r2SCAN+rVV10 predicts that monoclinic Y7Bi4 [C2/m] (remark: the magnetic order is undecided) has a magnetic moment of 0.40 μB per atom. r2SCAN+rVV10 gives tetragonal Sc8Te [I4/mmm] a magnetic moment of 0.03 μB per atom.